strontium gallium sulfide (SrGa2S4) [Cccm] was studied in r2SCAN, where its energy of formation equals -1.4 eV/atom.

Lu2TeO6 [P42/mnm] was studied in r2SCAN, where its energy of formation equals -2.7 eV/atom.

Within r2SCAN+rVV10, MgSb4Te7 [P-3m1] is found to have an energy of formation of -0.3 eV/atom.

Ni2Se3 [P-31c] was studied in r2SCAN, where its energy of formation equals -0.3 eV/atom.

RbCaAs [P4/nmm] was studied in r2SCAN+rVV10, where its energy of formation equals -1.0 eV/atom.

Within r2SCAN, Ti11O14 [C2/m] is found to have an energy of formation of -3.0 eV/atom.

Within r2SCAN, Hf3ZnN [Cmcm] is found to have an energy of formation of -1.0 eV/atom.

Within HSE06, Zn2SiTe4 [I-4] is found to have an energy of formation of -0.4 eV/atom.

AgZnGaTe3 [C2221] was studied in r2SCAN+rVV10, where its energy of formation equals -0.4 eV/atom.

CsPrS2 [P63/mmc] was studied in r2SCAN+rVV10, where its energy of formation equals -2.1 eV/atom.

Experiment gives ZnTe (F-43m) a formation enthalpy of -30 kcal/mol (298 K). zinc telluride (ZnTe) was studied in HSE06, where its energy of formation equals -0.6 eV/atom.

SrCaYBiO6 [P-1] was studied in r2SCAN, where its energy of formation equals -2.7 eV/atom.

Within r2SCAN, ThRh5P2 [Immm] is found to have an energy of formation of -1.0 eV/atom.

Within r2SCAN+rVV10, TiTaMo [C2/m] is found to have an energy of formation of -0.1 eV/atom.

Within r2SCAN+rVV10, TiGeO4 [Cmmm] is found to have an energy of formation of -2.6 eV/atom.

galenobismutite (PbBi2S4) was studied in r2SCAN+rVV10, where its energy of formation equals -0.5 eV/atom.